Simulation summary

Cu2CdSiSe3S [Cm] by DFT-r2SCAN => electric field gradient (EFG) V<sub>zz</sub> at copper nuclei -1.41 ×10²¹ V/m², EFG asymmetry (Cu) 0.35, Cu NQCC (absolute value) 7.53 MHz, frequency of the uppermost Cu NQR line 3.84 MHz, electric field gradient (EFG) V<sub>zz</sub> at cadmium nuclei 6.74 ×10²¹ V/m², EFG asymmetry (Cd) 0.11
Cl4 Co1 Li2 [P2/m] by r2SCAN+U shifted to the HSE06 gap => long-wavelength refractive index 1.76, clamped-ion dielectric permittivity ε(∞) 3.09, index of refraction n for 589 nm light 1.78, double refraction at long wavelengths 0.025, birefringence at 589 nm 0.027, ν<sub>d</sub> 43
P2 Pd7 Sn1 Te2 [I4/mmm], 119Sn Mössbauer spectroscopy by DFT-r2SCAN => Sn isomer shift δ (vs. CaSnO<sub>3</sub> or SnO<sub>2</sub>) 1.67 mm/s, Mössbauer quadrupole splitting of tin -0.43 mm/s, electric field gradient (EFG) V<sub>zz</sub> at tin nuclei 5.19 ×10²¹ V/m², EFG asymmetry (Sn) 0.00
Cr1 Pt5 Sb1 [P4/mmm] by DFT-r2SCAN => reflectivity (450 nm) 64 %, reflectivity (550 nm) 64 %, reflectivity (633 nm) 62 %, reflectivity (650 nm) 62 %
Al3 Sr2 [Fdd2] by DFT-r2SCAN => wavelength at the reflectance minimum 400 nm, reflectivity at the dip wavelength 50 %
Ca1 In6 Sn5 [Immm] by DFT-r2SCAN => electric field gradient (EFG) V<sub>zz</sub> at calcium nuclei -0.21 ×10²¹ V/m², EFG asymmetry (Ca) 0.37, Ca NQCC (absolute value) 0.209 MHz, frequency of the uppermost Ca NQR line 0.044 MHz
Al8 Mo1 W2 [C2/m] by DFT-r2SCAN => N_5d(E<sub>F</sub>) of W in states/(eV·W atom) 0.12, N_4d(E<sub>F</sub>) of Mo in states/(eV·Mo atom) 0.057, N_3p(E<sub>F</sub>) of Al in states/(eV·Al atom) 0.022
As1 Ba2 In1 Se5 [Cmc2<sub>1</sub>] by r2SCAN+rVV10 => m<sub>e</sub>*[100] 0.24 mₑ, electron effective mass along [001] 2.7 mₑ, electron mass parallel to the b-axis 5.5 mₑ